Simulation summary

Calculations on Mg$_2$BeTe$_3$ (Cc) with r²SCAN yield a formation energy of -0.83 eV per atom. Calculations on ordered Ba$_{0.25}$Sr$_{0.75}$PtNi (Pmm2) with PBEsol yield a formation energy of -0.45 eV per atom. With vdW-DF2, we obtain for In$_2$TeS$_4$ (C2/m) a formation energy of -0.43 eV per atom. Calculations on Ta$_3$V$_3$CN$_2$ (P3m1) with r²SCAN yield a formation energy of -0.83 eV per atom. Calculations on Ti$_5$TaAu$_2$ (P$\bar{4}$m2) with mBEEF yield a formation energy of -0.45 eV per atom. With LDA, we obtain for Rb$_2$TiBrCl$_5$ (I4mm) (remark: doubtful: it includes the strain energy of another functional's geometry) a formation energy of -1.97 eV per atom. Calculations on Cu$_2$P (Fm$\bar{3}$m) with LDA yield a formation energy of -0.11 eV per atom. Calculations on NaAl2S3I (Cm) with PBEsol yield a formation energy of -1.10 eV per atom. With PET-OMat-S (machine-learned potential), we obtain for K$_6$S$_2$Se (I4/mmm) a formation energy of -1.08 eV per atom. With HSE06, we obtain for NbW$_2$Mo$_2$C$_5$ (P3m1) (remark: doubtful: it includes the strain energy of another functional's geometry) a formation energy of -0.19 eV per atom. With rMS-RPBEl, we obtain for Sc$_4$TiVPd$_6$ (C2/m) (remark: doubtful: it includes the strain energy of another functional's geometry) a formation energy of -0.74 eV per atom. Calculations on ordered Hg$_{0.8}$Zn$_{0.2}$S$_{0.2}$Se$_{0.8}$ (R3m) with PBEsol yield a formation energy of -0.28 eV per atom.